gamma-CsPbI3 (Pnma), -1.6% uniaxial strain along [100] by HSE => theoretical band-gap energy 3.2 eV
BaSnF6 (R-3m), +2% uniaxial strain along [11-20] by r²SCAN => theoretical band-gap energy 6.1 eV
As2 Au1 Ge1 (C2/m, no. 12), (010) biaxial strain, ε = +1.5% by LDA => theoretical band-gap energy 0.0 eV
C1 Ga1 Ti3 (Cmcm, no. 63), -1.6% strain applied along the [001] axis by AM05 => theoretical band-gap energy 0.0 eV
La2 Mg2 Pd1 (I4/mmm, no. 139), constrained to the Mg₂Sc₂Pd lattice by SCAN => theoretical band-gap energy 0.0 eV
Al3 Co1 Ni1 Ru1 (P4mm, no. 99) by HSE12 => theoretical band-gap energy 0.0 eV
As1 Ir2 Sb1 Se2 (P2₁, no. 4), -2.25% strain applied along the [001] axis by r2SCAN0 => theoretical band-gap energy 2.6 eV
In1 Mg2 Pd3 (R3̄m, no. 166) by r²SCAN => theoretical band-gap energy 0.0 eV